Computed values

With DFT-HSE06, we obtain for Fe8Sn (I4/mmm) (remark: doubtful: it includes the strain energy of another functional's geometry) a ΔEf of 0.51 eV atom⁻¹.

Calculations on TaRuCu2 (100) (I4/mmm) (9.1 Å thin film) with DFT-r2SCAN yield a surface energy γ of 2.62 J/m².

With DFT-HSE06, we obtain for Ca3Ag2F8 (P2/m) a ΔEf of -3.09 eV atom⁻¹.

With DFT (LDA), we obtain for Sc3NiZn2 (010) (Cmmm) (13.7 Å thin film) a work function of 4.00 eV.

Calculations on Sn4Te5 (P-3m1) with r2SCAN+rVV10 yield a density of states within about 0.4 eV of the Fermi energy of 0.455 states/eV per atom.

With DFT-PBEsol, we obtain for a Cd-for-Zn substitution (Cd_Zn) (site 2 of 3) in Ca2Pt3PdZn4 (P-4m2) (1/16 substitution) a density of states within about 0.4 eV of the Fermi energy of 0.324 states/eV per atom.

With DFT-HSE06, we obtain for Cs2Tl3Cl5 (100) (C2/m) (6.7 Å thin film) a mean nearest-neighbour (NN) spacing of 3.077 Å, a slab thickness between the outermost nuclei of 5.655 Å and a closest atom–atom distance of 2.897 Å.

With r2SCAN+D3(BJ), we obtain for Hf2Ti2SnS10 (C2/m) a lattice constant a of 21.94 Å, a length of lattice vector b of 3.551 Å, a unit-cell edge length c of 8.485 Å, a crystal density of 4.632 g/cc, a mean nearest-neighbour (NN) spacing of 2.463 Å and an angle between the a and c axes of the conventional cell of 104.6 °.

Calculations on a neutral Ni vacancy (V_Ni) in CoNiCu2 (R3m) (36-atom supercell, referenced to the pure elements) with SOGGA (remark: doubtful: it includes the strain energy of another functional's geometry) yield an energy of formation of 1.97 eV.

Calculations on Ca4MgAu (F-43m) with DFT-PBEsol yield a density of states within about 0.4 eV of the Fermi energy of 0.939 states/eV per atom, a Hill shear modulus of 11.50 GPa, a VRH-averaged elastic modulus E of 30.53 GPa, a single-crystal elastic constant C11 of 48.47 GPa, a single-crystal elastic constant C12 of 19.90 GPa and a single-crystal elastic constant C44 of 9.95 GPa.

Calculations on the (100) surface of TaNbSn (I4mm) (8.8 Å film) with DFT-HSE06 yield a work function of 3.95 eV.

With r2SCAN+D3(BJ), we obtain for a Cl-for-Te substitution (Cl_Te) in ordered MoSe1.5Te0.5 (P-6m2) (1/6 substitution) (remark: doubtful) a total magnetization of the cell of 0.251 μB and a highest spin moment of any atom of 0.057 μB.

With DFT-HSE06, we obtain for a Zn-for-Co substitution (Zn_Co) (site 1 of 2) in Ti6Co7Al16 (Fm-3m) (1/7 substitution) a substitutional energy of 0.80 eV.

With SevenNet-0 (machine-learned potential), we obtain for MgHf2O5 (Cmcm) a Hill shear modulus of 59.15 GPa, a VRH-averaged elastic modulus E of 155.6 GPa, an ω_max(Γ) of the simulation cell of 689.1 cm⁻¹, a ν_VRH of 0.316, a longitudinal sound velocity vl (polycrystalline) of 5.565 km/s and a shear sound speed (polycrystalline) of 2.888 km/s.

Calculations on a neutral Te vacancy (V_Te) (site 1 of 5) in PtSeTe (P3m1) (calculated in a cell of 45 atoms) with optPBE-vdW yield a density of states within about 0.4 eV of the Fermi energy of 0.371 states/eV per atom.

With DFT-PBEsol, we obtain for full-Heusler TiRu2Si an average volume per atom of 13.1 Å³ per atom.

Calculations on a Cd-for-Pd substitution (Cd_Pd) (12-fold site) in SrPd3P (C2/m) (1/18 substitution) with DFT (LDA) yield a density of states within about 0.4 eV of the Fermi energy of 0.402 states/eV per atom.

Calculations on Na3Ba3As2Bi (P-62m) with r2SCAN+SOC yield an average electron effective mass of 0.20 m0.

With r2SCAN+D3(BJ), we obtain for ordered Ga0.5Al0.25In0.25Te0.125Se0.375S0.5 (Cm) a computed energy band gap of 1.20 eV.

With DFT-PBEsol, we obtain for Sn substituting for Cd in YbCd (Pm-3m) (1 in 16) a density of states within about 0.4 eV of the Fermi energy of 5.454 states/eV per atom.

Calculations on a Ta-for-Sc substitution (Ta_Sc) in ScVFe4 (F-43m) (1/4 substitution) with MACE-MPA-0 (machine-learned potential) yield a substitutional energy of 0.35 eV.

With r2SCAN+D3(BJ), we obtain for CdIn15Se16 (P3m1) (remark: doubtful: the moment doesn't fit the electron count, so bands are partly filled on this k-mesh) a highest spin moment of any atom of 0.039 μB.

Calculations on P substituting for O (6-fold site) in Ba2SrRuO6 (I4/m) (1 in 24) with DFT-HSE06 (remark: not the ground state) yield a substitutional energy of 5.06 eV.

With SevenNet-l3i5 (machine-learned potential), we obtain for Mg2Sc3Cu (P4/mmm) (remark: without LO-TO splitting) a highest phonon wavenumber at q = 0 (without LO–TO splitting) of 238 cm⁻¹.

With r2SCAN+D3(BJ), we obtain for an atomically thin sheet of W2ReS4Se2 (Cm) (2-layer) (remark: doubtful) a work function of 4.17 eV.

Calculations on Pd13Sn2 (P-1) with DFT-HSE06 yield a density of states within about 0.4 eV of the Fermi energy of 0.628 states/eV per atom.

With DFT-PBEsol, we obtain for a vanadium-for-Mo substitution in β-zirconium(IV) molybdate (1/8 substitution) (remark: doubtful: the cell isn't fully relaxed) a substitutional energy of 1.19 eV.

Calculations on rutile-type chromium(IV) oxide (100) (8.8 Å thin film) with vdW-DF-cx yield a surface energy γ of 1.44 J/m².

With PET-MAD-S 1.6 (machine-learned potential), we obtain for WPt2Cu (P4/mmm) a single-crystal elastic constant C44 of 134.5 GPa, a ν_VRH of 0.279, a longitudinal sound velocity vl (polycrystalline) of 4.423 km/s, a shear sound speed (polycrystalline) of 2.450 km/s and an elastic Debye temperature θD of 333.5 K.

With DFT-HSE06, we obtain for a neutral Sc vacancy (V_Sc) (site 2 of 2) in MgSc2HfN4 (P2/m) (calculated in a cell of 32 atoms) a computed widest band gap in the vicinity of the Fermi level of 0.835 eV and a computed electronic gap between occupied and empty levels of 0.000 eV.

With DFT-PBEsol, we obtain for a (001)-oriented surface of europium dihydride (EuH2) (Pnma) (10.4 Å thin film) an electron affinity χ of 2.08 eV.

With DFT-PBEsol, we obtain for Na4AgI5 (11-20) (R-3m) (6.7 Å thin film) a surface energy γ of 0.23 J/m².